DFT results

CSSc2 (space group P63/mmc), (11-20) surface plane, 8.5 Å thick film by DFT-PBEsol => electron affinity 3.8 eV